Calculated properties

When Cu2Ag2Co in R3m (+1.5% equibiaxial strain in (0001)) is calculated with EAM (force field), the energy relative to the unstrained cell is 3.954 meV/atom and the mean in-plane stress, positive in tension is 2.881 GPa. We ran GGA-PBEsol on Sn2PbSrO6 in P4/mmm (remark: doubtful: it includes the strain energy of another functional's geometry) and found that its energy of formation is -1.85 eV per atom. We ran GGA-PBE on FeAl3Co4 in P4/mmm ((100) biaxial strain, ε∥ = +3%, ε⊥ = 0) and found that its net moment is 0.67 μB per atom. We ran GGA-PBE on WC-type niobium(III) nitride ((0001) biaxial strain, ε∥ = +2%, ε⊥ = 0) and found that its density of states within about 0.2 eV of the Fermi level is 0.125 states/eV per atom, its energy relative to the unstrained cell is 19.23 meV/atom and its mean in-plane stress, positive in tension is 14.12 GPa. We ran GGA-PBE on PdNi3Mn4 in Im-3m (under 12 GPa) and found that its calculated band gap is 0.00 eV. When FeMnBr6 in R3 is calculated with r²SCAN, the calculated band gap is 0.00 eV. We ran rev-vdW-DF2 on Mo4SSe7 in Pm (-0.75% biaxial strain in the (001) plane) and found that its calculated band gap is 0.81 eV. When ordered Al0.25Ga0.75P in P-43m is calculated with GGA-PBEsol, the hole mass (harmonic mean over directions) is 0.243 m_e.